Simulation summary

crystal & system & theory & remark & result \\
\hline
gaseous IrCp(CO)(PF3)⁻ & doublet, anion of: carbonyl(cyclopentadienyl)(trifluorophosphine)iridium & ωB97X-D3(BJ) & - & Hirshfeld charge of the iridium atom -0.07 e; Hirshfeld fragment charge of Cp -0.44 e; Hirshfeld charge on the CO ligand -0.25 e; Hirshfeld charge of the trifluorophosphine ligand -0.24 e; Hirshfeld spin population on the Ir atom 0.41; Cp spin population (Hirshfeld) 0.25 \\
gaseous IrI2⁻ & triplet, anion of: iridium diiodide & ωB97X-D3(BJ) & - & Hirshfeld charge of the iridium atom -0.21 e; Hirshfeld net atomic charge on each iodine -0.40 e; Hirshfeld spin population on the Ir atom 1.80; spin population (Hirshfeld) of each iodine atom 0.10 \\
gaseous IrMeCl3⁻ & singlet, anion of: trichloro(methyl)iridium & ωB97X-D3(BJ) & a ground state's spin is unsure & Hirshfeld charge of the iridium atom 0.17 e; net Hirshfeld charge on the Me ligand -0.14 e; least positive chlorine partial atomic charge (Hirshfeld) -0.39 e; max. Hirshfeld charge on one Cl atom -0.26 e \\
gaseous IrCp(CNMe) & name: (cyclopentadienyl)(methyl isocyanide)iridium & ωB97X-D3(BJ) & a ground state's spin is unsure & Hirshfeld charge of the iridium atom -0.04 e; Hirshfeld fragment charge of Cp -0.05 e; Hirshfeld charge on the methyl isocyanide ligand 0.08 e; Hirshfeld spin population on the Ir atom 1.45; Cp spin population (Hirshfeld) 0.36; Hirshfeld spin population on the methyl isocyanide ligand 0.19 \\
gaseous Ir(PF3)⁻ & singlet, anion of: (trifluorophosphine)iridium & ωB97X-D3(BJ) & a ground state's spin is unsure & Hirshfeld charge of the iridium atom -0.62 e; Hirshfeld charge of the trifluorophosphine ligand -0.38 e \\